Mg<sub>3</sub>Cu<sub>4</sub>Al (space group P4/mmm) by PET-OMat-S (machine-learned potential) → isotropic shear modulus μ (Hill approximation) 38.98 GPa, isotropic Young's modulus in the Voigt–Reuss–Hill (VRH) scheme 100.2 GPa, elastic modulus C<sub>11</sub> 102.1 GPa, elastic modulus C<sub>12</sub> 65.33 GPa, elastic modulus C<sub>13</sub> 66.38 GPa, elastic modulus C<sub>33</sub> 97.59 GPa
Cu<sub>2</sub>CdHfSe<sub>2</sub>Te<sub>2</sub> (space group Fmm2) by MACE-MPA-0 (machine-learned potential) → isotropic shear modulus μ (Hill approximation) 11.06 GPa, isotropic Young's modulus in the Voigt–Reuss–Hill (VRH) scheme 30.53 GPa, Poisson's ratio (Voigt–Reuss–Hill average) 0.380, longitudinal sound speed in the polycrystalline material 3.046 km/s, S-wave velocity of the polycrystalline material 1.339 km/s, Debye temperature from elastic constants 148.3 K
ordered Cs<sub>0.5</sub>K<sub>0.5</sub>S (space group Imm2) by SevenNet-0 (machine-learned potential) → isotropic shear modulus μ (Hill approximation) 5.26 GPa, isotropic Young's modulus in the Voigt–Reuss–Hill (VRH) scheme 14.01 GPa, Poisson's ratio (Voigt–Reuss–Hill average) 0.332, longitudinal sound speed in the polycrystalline material 2.939 km/s, S-wave velocity of the polycrystalline material 1.474 km/s, Debye temperature from elastic constants 143.3 K
Cd<sub>4</sub>Zn<sub>2</sub>S<sub>3</sub>Se<sub>3</sub> (space group P3m1) by Stillinger-Weber (force field) → isotropic shear modulus μ (Hill approximation) 36.66 GPa, isotropic Young's modulus in the Voigt–Reuss–Hill (VRH) scheme 92.57 GPa, elastic modulus C<sub>11</sub> 116.5 GPa, elastic modulus C<sub>12</sub> 42.16 GPa, elastic modulus C<sub>13</sub> 36.65 GPa, elastic modulus C<sub>33</sub> 120.9 GPa